Calculated properties

Within PBE, hexagonal WO3 [P6/mmm] is found to have a calculated smallest direct gap of 1.417 eV. In experiments on WO3 (P21/c), the smallest direct gap is 3.5 eV (direct optical gap, photoelectrochemical).
PtPd5Si3 (010) [Amm2] (22.2 Å film) was studied in MACE-MPA-0 (machine-learned potential), where its specific surface energy equals 1.4 J m-2.
marcasite-type nickel diarsenide was studied in r2SCAN, where its unit-cell parameter a equals 4.749 Å, its unit cell dimension b equals 5.770 Å, its c-axis lattice parameter equals 3.557 Å, its crystal density equals 7.106 g cm⁻³, its mean NN distance equals 2.347 Å and its shortest interatomic distance d_min equals 2.347 Å. In experiments on it, a = 4.79 Å (oP6, on the paper's own axes) and the density is 7.1 g/cm³ (rammelsbergite).
Sc2InN3 (110) [I4/mmm] (6.9 Å film) was studied in PBE, where its mean NN distance equals 2.221 Å, its distance between the top and bottom atomic planes of the slab equals 4.691 Å and its shortest interatomic distance d_min equals 2.182 Å.